DFT results

BiSbTe3 [Cm, No. 8] / PBE+D3(BJ) / unit-cell parameter a 15.37 Å / b 4.278 Å / c lattice constant 9.683 Å / crystallographic density Dx 7.462 g/cc / mean distance to the closest neighbouring atom 2.943 Å / interaxial angle β in the conventional cell 94.12 degrees
Ag2Cu3InSn2 [Pm, No. 6], biaxially strained by -1% in the (100) plane / PET-OMAD-S (machine-learned potential) / strain energy 0.972 meV per atom / average in-plane stress (σxx + σyy)/2 (tensile > 0) -0.823 GPa